First-principles data

1. orthorhombic ordered Zr3Al0.5Ga0.5N (Amm2): r²SCAN-L (remark: doubtful: it includes the strain energy of another functional's geometry) energy of mixing from Zr3AlN and Zr3GaN in the Cmcm structure -0.145 meV/atom